DFT results

[DFT-r2SCAN] LaHfN2 [R-3m]: volume per atom = 14 Å^3/atom
[r2SCAN, of the electrons alone, at long wavelengths] Sr4BeSi3B2O14 [P1, No. 1]: Δn = 0.027, real part of the refractive index = 1.705
[DFT-r2SCAN] CsInSb2As2 [C2, No. 5]: shear modulus = 12 GPa, modulus of elasticity in tension = 29 GPa
[DFT-r2SCAN] NaSrAu2Sb2 [P-3m1, No. 164]: volume per atom = 28 Å^3/atom
[Boltzmann equation in PET-MAD, on a structure that the potential relaxed and DFT didn't] yttrium scandate (YScO3) [R-3, No. 148], temperature: 300: mean phonon thermal conductivity κph at room temperature from the Peierls-Boltzmann equation with a learned interatomic potential = 9.71 W/m·K, largest principal value of the lattice thermal conductivity tensor at room temperature (machine learning interatomic potential, phonon BTE) = 9.81 W/m·K, lattice contribution to the thermal conductivity at room temperature, minimized over direction (Boltzmann equation, ML interatomic potential) = 9.66 W/m·K, max-to-min anisotropy ratio of the phonon thermal conductivity at room temperature from BTE calculations with a machine-learned force field = 1.02, average isotopically pure lattice thermal conductivity at room temperature (BTE, machine-learning potential) = 9.72 W/m·K, mean ratio of phonon linewidth to phonon frequency at room temperature from the Boltzmann equation with MLIP force constants = 1.70 % [experiment: YScO3 (cubic sesquioxide, Ia-3): thermal conductivity 4.1 W/(m K) (single crystal, undoped)]
[DFT-HSE06] Bi4CoRh3Te4 [R3, No. 146]: computed band-gap energy = 0.4 eV
[G0W0 with spin-orbit coupling] MoO2F2 [Cmcm]: computed band-gap energy = 5.5 eV
[isotropic Eliashberg theory in r2SCAN] ZrNb2C3 [P-3m1]: superconducting Tc within the isotropic approximation to Eliashberg theory = 11.4 K
[DFT-PBEsol] BeAlCrSe4 [Imma, No. 74]: volume per atom = 19 Å^3/atom
[r2SCAN+rVV10] Rh3InBi2 [P-6m2, No. 187], (10-10) facet: surface energy γ = 1.3 J m-2
[DFT-r2SCAN] Cu5Zn4Al [P4/mmm]: volume per atom = 13 Å^3/atom
[Boltzmann equation in r2SCAN] lithium metavanadate (LiVO3) [P2_1/c, No. 14], temperature: 300: average lattice thermal conductivity at room temperature (r2SCAN) = 1.62 W/m·K, lattice thermal conductivity along the least conductive direction at room temperature (BTE, r2SCAN) = 1.17 W/m·K, ratio of largest to smallest principal lattice thermal conductivity at room temperature from the phonon Boltzmann equation at the r²SCAN level = 2.00, average relative linewidth ⟨Γ/ω⟩ at room temperature from the r2SCAN phonon Boltzmann equation = 7.50 %, relative coherence contribution to the lattice thermal conductivity at room temperature (BTE, r2SCAN) = 42.00 %
[r2SCAN+rVV10] NdAsSe [Pnma, No. 62]: volume per atom = 24 Å^3/atom
[DFT-PBEsol] LiPd2Ag2 [P6_3/mmc, No. 194]: magnetization M = 0.0 Bohr magnetons per atom
[anisotropic Eliashberg theory in r2SCAN] In6Se3S4 [R3, No. 146]: superconducting transition temperature from anisotropic Eliashberg theory with the r2SCAN functional = 6.3 K
[r2SCAN+rVV10] Tl4Ge8S3 [R-3m, No. 166]: heat of formation = -0.2 eV atom⁻¹